PBEsol gives 6H-silicon carbide (space group P6$_3$mc) an energy relative to the P3m1 structure of -0.23 meV/atom.